{"compound": "TiN(111), with a full layer of NH in the places of the next N", "system": "reaction N-H* + MoOCl4 → N-MoOCl3* + HCl, 0.93 nm² cell, gas at 10 Pa", "method": "transition-state theory on r2SCAN+rVV10", "remark": "this method missed its lab check on sticking probabilities; crowded by its periodic images; its electronic state is in doubt; the adsorbed molecule is an ion; the path was followed in a higher electronic state; the saddle may be that of another motion", "base-10 logarithm of the per-site net rate in s⁻¹ at 150 °C, assuming no competing reactions": -13.1, "base-10 logarithm of the per-site net rate in s⁻¹ at 250 °C, assuming no competing reactions": -7.9, "base-10 logarithm of the per-site net rate in s⁻¹ at 350 °C, assuming no competing reactions": -4.4, "base-10 logarithm of the per-site net rate in s⁻¹ at 450 °C, assuming no competing reactions": -1.8}
{"compound": "W (110), bare", "system": "reaction MoO2Cl2 → MoO2Cl2* (between the inhibitors) at a full inhibitor layer of ethanol (bound by EtOH → C2H5O* + ½ H2; 6.7 per nm²), less one molecule per cell,, surface cell area 1.48 nm², p = 10 Pa", "method": "transition-state theory on optB88-vdW//r2SCAN+rVV10", "remark": "not checked against measurements; from a constrained structure, not a true saddle; other bonds change too; the adsorbed precursor is ionized, so this holds only at about one per cell; the inhibitors move aside, over an unknown barrier; the reference layer relaxed to a lower form; the top may be a constrained point on the way into the layer; with estimated vibrations", "base-10 logarithm of the per-site net rate in s⁻¹ at 250 °C, assuming no competing reactions": 2.2, "base-10 logarithm of the per-site net rate in s⁻¹ at 400 °C, assuming no competing reactions": 1.5, "base-10 logarithm of the per-site net rate in s⁻¹ at 550 °C, assuming no competing reactions": 1.2}
{"compound": "a-HfO2 with an OH site density of 6.7 sites/nm²", "system": "reaction HfCl4 → HfCl3* + Cl* at a full inhibitor layer of 1,2,4-triazole (bound by triazole + OH* → C2H2N3* + H2O; 4.2 per nm²), less one molecule per cell,, surface cell area 1.19 nm², p = 10 Pa", "method": "transition-state theory on ωB97M-V//r2SCAN+rVV10", "remark": "not checked against measurements; an unconfirmed saddle; one patch of a glass that a learned potential made; the product can fall back, so it assumes a further step that takes 1 s; with estimated vibrations", "base-10 logarithm of the per-site net rate in s⁻¹ at 150 °C, assuming no competing reactions": 0.0, "base-10 logarithm of the per-site net rate in s⁻¹ at 250 °C, assuming no competing reactions": 1.1, "base-10 logarithm of the per-site net rate in s⁻¹ at 350 °C, assuming no competing reactions": -0.4}
{"compound": "a-SiO2 with an OH site density of 4.1 sites/nm²", "system": "reaction O-[C5H10F3Si]* + Ru(EtCp)2 → O-Ru(EtCp)* + [C5H10F3Si]EtCp (Ru(EtCp)2 = bis(ethylcyclopentadienyl)ruthenium) at a full inhibitor layer of (dimethylamino)dimethyl(3,3,3-trifluoropropyl)silane (bound by SiMe2(C2H4CF3)(NMe2) + H* → SiC5H10F3* + C2H7N; 2.1 per nm²), less one molecule per cell,, surface cell area 1.45 nm², p = 10 Pa", "method": "transition-state theory on ωB97M-V//r2SCAN+rVV10", "remark": "not checked against measurements; a higher saddle may lie on the way; an unconfirmed saddle; one patch of a glass that a learned potential made; the separated products may be too high; the slab has a lower form; with estimated vibrations", "base-10 logarithm of the per-site net rate in s⁻¹ at 150 °C, assuming no competing reactions": -38.0, "base-10 logarithm of the per-site net rate in s⁻¹ at 250 °C, assuming no competing reactions": -31.2, "base-10 logarithm of the per-site net rate in s⁻¹ at 350 °C, assuming no competing reactions": -26.7}
{"compound": "Ru (0001), bare", "system": "reaction [C3H4F3S]* + Ru(tmm)(CO)3 → [C3H4F3S]Ru(tmm)(CO)2* + CO (Ru(tmm)(CO)3 = tricarbonyl(trimethylenemethane)ruthenium) at a full inhibitor layer of CF3C2H4SH (bound by CF3C2H4SH → C3H4SF3* + ½ H2; 5.7 per nm²), surface cell area 1.57 nm², p = 10 Pa", "method": "transition-state theory on r2SCAN+rVV10", "remark": "not checked against measurements; from a constrained structure, not a true saddle; its electronic state is in doubt; the final products' energy is unknown; with estimated vibrations", "base-10 logarithm of the per-site net rate in s⁻¹ at 150 °C, assuming no competing reactions": -109.1, "base-10 logarithm of the per-site net rate in s⁻¹ at 250 °C, assuming no competing reactions": -88.5, "base-10 logarithm of the per-site net rate in s⁻¹ at 350 °C, assuming no competing reactions": -74.5}
{"compound": "Cl-covered Cu(100) (θ = 0.5 ML, fourfold hollow, c(2×2))", "system": "reaction RuO4 → RuO3(Cl)* + O* (insertion of its Ru=O into the surface's bond to Cl, with what it took from the surface in brackets, in which further bonds part too), surface cell area 1.01 nm², p = 10 Pa", "method": "transition-state theory on r2SCAN+rVV10", "remark": "this method missed its lab check on sticking probabilities; a higher saddle may lie on the way; other bonds change too; the product can fall back, so it assumes a further step that takes 1 s; the saddle may be that of another motion", "base-10 logarithm of the per-site net rate in s⁻¹ at 150 °C, assuming no competing reactions": -6.2, "base-10 logarithm of the per-site net rate in s⁻¹ at 250 °C, assuming no competing reactions": -5.2, "base-10 logarithm of the per-site net rate in s⁻¹ at 350 °C, assuming no competing reactions": -5.6, "base-10 logarithm of the per-site net rate in s⁻¹ at 450 °C, assuming no competing reactions": -6.5}